First-principles data

[DFT-PBEsol] InCuAgPt (space group Pmmm), Pt-site Zn (Zn_Pt), 25% Zn (remark: doubtful: it relaxed to a cell whose proportions differ from the given one's by over 8%): density of states within about 0.4 eV of the Fermi energy = 0.331 states/eV per atom
[DFT (r2SCAN)] CrTiN2 (space group P4/mmm): density of states within about 0.4 eV of the Fermi energy = 0.309 states/eV per atom, spin polarisation near the Fermi level = -14.21 %, maximum site-projected spin moment = 2.703 Bohr magnetons
[GFN1-xTB (tight binding)] TiMo3S8 (space group P-6m2), neutral Mo-on-S antisite (site 2 of 4), 36-atom cell: density of states within about 0.4 eV of the Fermi energy = 0.431 states/eV per atom
[DFT (r2SCAN)] HfMn2 (space group P63/mmc) (remark: doubtful: a missing or small moment may come from starting with too little spin, or none): density of states within about 0.4 eV of the Fermi energy = 1.220 states/eV per atom
[DFT (r2SCAN)] Ti₄LiNaO₈ (space group F-43m): density of states within about 0.4 eV of the Fermi energy = 0.322 states/eV per atom
[DFT-PBE] MoNbB₄ (space group Immm): density of states within about 0.4 eV of the Fermi energy = 0.381 states/eV per atom
[DFT-PBE] AlIrCu (space group Pmmm), Cu-site Ag (Ag_Cu), 1 in 8: density of states within about 0.4 eV of the Fermi energy = 0.348 states/eV per atom
[DFT (LDA)] Ni₃CuI₈ (space group C2/m): density of states within about 0.4 eV of the Fermi energy = 0.835 states/eV per atom, spin polarisation near the Fermi level = 3.49 %, maximum site-projected spin moment = 1.010 Bohr magnetons
[r2SCAN+D3(BJ)] MoTiS₂Se₂ (space group P3m1): density of states within about 0.4 eV of the Fermi energy = 0.272 states/eV per atom
[DFT-PBEsol] VZrN₂ (space group P-3m1), Zr-site Ti (Ti_Zr), under -4.5% of biaxial strain in the (0001) plane (on the ordered crystal's own axes), 1 in 9: density of states within about 0.4 eV of the Fermi energy = 0.546 states/eV per atom
[RPBE] Nb₂TaN₃ (space group P-6m2), Nb-site Sb (Sb_Nb), 1 in 8: density of states within about 0.4 eV of the Fermi energy = 0.147 states/eV per atom
[DFT-PBE] ZnNiCaP₂ (space group I-4m2): density of states within about 0.4 eV of the Fermi energy = 0.419 states/eV per atom
[DFT-PBE] AlNb₃CN₃ (space group Pmm2), C-site P (P_C), 1 in 4: density of states within about 0.4 eV of the Fermi energy = 0.361 states/eV per atom
[DFT (r2SCAN)] W₂NbS₄Se₂ (space group Cm): density of states within about 0.4 eV of the Fermi energy = 0.288 states/eV per atom
[DFT (r2SCAN)] Zr₄CuLiS₈ (space group I-4m2), neutral missing S atom (v_S) (next to 1 Cu and 3 Zr), 28-atom cell (remark: doubtful: the average over energy may be far from the value at the Fermi level itself, and can even change the other way): density of states within about 0.4 eV of the Fermi energy = 0.426 states/eV per atom
[DFT (r2SCAN)] Mo3Al3Si2Ge (space group C2): density of states within about 0.4 eV of the Fermi energy = 0.431 states/eV per atom, excess enthalpy over a mechanical mixture of P3212 MoAlGe and P3212 MoAlSi = 3.018 meV/atom
[GFN1-xTB (tight binding)] TaSi3C4 (space group P3m1): density of states within about 0.4 eV of the Fermi energy = 0.316 states/eV per atom
[DFT-PBE] CuTa (space group R-3m), neutral Cu-on-Ta antisite (Cu_Ta), 32-atom cell: density of states within about 0.4 eV of the Fermi energy = 0.732 states/eV per atom
[DFT-PBEsol] TaTiSi₄ (space group C2), Ti-site Mo (Mo_Ti), 1 in 5: density of states within about 0.4 eV of the Fermi energy = 0.420 states/eV per atom
[GFN1-xTB (tight binding)] ZrPt2Se6 (space group P-3m1), P substituting for Se (site 2 of 3), 1 in 24: density of states within about 0.4 eV of the Fermi energy = 0.570 states/eV per atom
[PBE+D3(BJ)] HfTi3S8 (space group P-3m1): density of states within about 0.4 eV of the Fermi energy = 0.175 states/eV per atom, Γ-point frequency of the computational cell's topmost phonon branch = 367.3 cm^-1, excess enthalpy over a mechanical mixture of P-3m1 HfS₂ and P-3m1 TiS₂ = 16.45 meV/atom
[DFT (r2SCAN)] Sn₄S₇Te (space group P3m1): density of states within about 0.4 eV of the Fermi energy = 0.122 states/eV per atom
[DFT (LDA)] Ni₃PtSi₄ (space group R3), Si-site Ge (Ge_Si) (next to 6 Ni, 1 Pt and 6 Si), 12.5% Ge: density of states within about 0.4 eV of the Fermi energy = 0.380 states/eV per atom
[PBE+D3(BJ)] GeSiCSn (space group Pm): density of states within about 0.4 eV of the Fermi energy = 0.099 states/eV per atom